Calculated properties

Task: estimate the r2SCAN+rVV10 result for Ag2CdSiS2Se2 (Fmm2).
Answer: hole mass (harmonic mean over directions) 0.698 m_e